Q: What does hybrid DFT (HSE06) give for hexagonal scandium monotelluride in P-6m2?
A: The largest unsigned sphere-projected magnetic moment among scandium sites is 0.48 μ_B.

Task: estimate the hybrid DFT (HSE06) result for triclinic CoSn2V3(PO4)6 in P1.
Answer: largest unsigned sphere-projected magnetic moment among cobalt sites 2.61 μ_B and largest unsigned sphere-projected magnetic moment among vanadium sites 0.79 μ_B